- TiHf$_{2}$Te$_{6}$ (space group C2/m, No. 12), -1% biaxial strain parallel to (100): HSE06+D3(BJ) computed energy gap 0.00 eV
- AlGeTe$_{3}$ (space group P-31m, No. 162): B3PW91 computed energy gap 2.07 eV